First-principles data

Compound  Symmetry  System  Method  Volume [Å³/atom]
tetragonal Cu₃InAl₂  P4/mmm  -  PET-OMat-S (machine-learned potential)  14.7
Mg2ZnCdS4  I-4  -  LDA+U  21.5
monoclinic ZnCuAg₄  C2/m  -  PET-MAD-S 1.6 (machine-learned potential)  15.8
Mg2Cd2HgSeTe4  Cm  -  vdW-DF-cx  32.8
orthorhombic Cs₂TiSe₃  Cmcm  (010) plane strained biaxially by -2%  SG4  33.1
TiRuRhMg  F-43m  -  revTPSS  14.4
tetragonal Na₂HgS₂  I4/mmm  -  PBEsol  25.6
rhombohedral ordered ZnS₀.₄Se₀.₄Te₀.₂  R3m  (101̄0) plane strained biaxially by -1.5%  PBEsol  21.7
Mg3Y3RhSi2  P-62m  -  GAM  20.7
Ti2MoSi2  C2/m  -  r²SCAN  14.7
trigonal ordered GaP₀.₅As₀.₂₅Sb₀.₂₅  P3m1  -  AM05  22.8
trigonal VWSe₃Te  P3m1  -  r²SCAN+D3(BJ)  21.6
orthorhombic Ba₂CuO₃  Immm  -  LDA  16.2
Mo5W4  P-3m1  -  r²SCAN+SOC  15.8
tetragonal ordered In₀.₅Ga₀.₅BN₂  I4̄2m  at 4.5 GPa  PET-OMAD-S (machine-learned potential)  9.0
tetragonal Ti₃VCN₃  P4mm  -  r²SCAN  9.4
rhombohedral Pd₂CuSn₄  R3̄m  -  PET-OMAD-S (machine-learned potential)  20.4
tetragonal TaNb₃CN₃  P4mm  -  HSE06  10.7
Mg2ZnO3  Immm  -  vdW-DF-cx  10.6
cubic IrRe₃  Pm3̄m  -  SevenNet-0 (machine-learned potential)  15.0
triclinic Na₂BeGeSe₃S  P1  -  PET-OMat-S (machine-learned potential)  24.1
tetragonal ZnGa₂SiP₄  I4̄2m  -  MACE-MPA-0 (machine-learned potential)  20.2
rhombohedral CdGa₄Bi₄Te  R3m  -  r²SCAN  32.7
Rb3LuBrCl5  P1  -  PBEsol  34.3